Calculated properties

r2SCAN meta-GGA gives LuAsTe (Pnma) a density of 8.64 g/cm³ and a cohesive energy of 4.37 eV/atom.